formula  case  method  remark  result
dried amorphous SiO2, with strained, exposed Si and 1.4 free OH per nm²  N atom (in C2H6N; bonded to 2 C, and to Si of the surface) of reacted ZrCp(NMe2)3 (split into C9H17N2Zr (on O) and C2H6N (on Si)), coverage 0.69 per nm²  r2SCAN+rVV10  one small patch, and a learned potential made the glass; the surface is metastable, as it has a lower form; other products may be lower  d_min(N–C) 1.45 angstrom; maximum bond distance r_max(N–C) 1.46 angstrom; N(adsorbate)-Si(surface) bond distance 1.69 angstrom; height above the topmost non-hydrogen atom of the adsorbate-free surface 0.1 angstrom
amorphous HfO2 with 6.7 OH per nm²  N atom (bonded to 2 C and Zr, and to Hf of the surface) of intact adsorbed ZrCp(NMe2)3, coverage 0.84 per nm²  r2SCAN+rVV10  one small patch, and a learned potential made the glass; a bond of the surface opens  d_min(N–C) 1.46 angstrom; maximum bond distance r_max(N–C) 1.47 angstrom; d(N–Zr) 2.36 angstrom; N(adsorbate)-Hf(surface) bond distance 2.34 angstrom; height above the topmost non-hydrogen atom of the adsorbate-free surface 0.8 angstrom
F-covered Si(100)-p(2×1) with all dimers doubly occupied (one F per dimer Si)  N atom (in C5H5N; bonded to 2 C, and to Si of the surface) of reacted pyridine (inserted into a surface Si-Si bond), coverage 0.85 × 10¹⁴ cm⁻²  r2SCAN+rVV10  other products may be lower  d_min(N–C) 1.39 angstrom; maximum bond distance r_max(N–C) 1.47 angstrom; N(adsorbate)-Si(surface) bond distance 1.74 angstrom; height above the topmost non-hydrogen atom of the adsorbate-free surface -0.1 angstrom
Mo(110) with half a monolayer of O adsorbed at three-fold hollows in a (2×1) pattern  N atom (in C8H24N4Ta; bonded to 2 C and Ta; one of 3 alike) of reacted Ta(NMe2)5 (split into C8H24N4Ta (on Mo and O) and C2H6N (on Mo)), coverage 0.89 × 10¹⁴ cm⁻²  r2SCAN+rVV10  other products may be lower  d_min(N–C) 1.45 angstrom; maximum bond distance r_max(N–C) 1.46 angstrom; d(N–Ta) 2.01 angstrom; height above the topmost non-hydrogen atom of the adsorbate-free surface 2.5 angstrom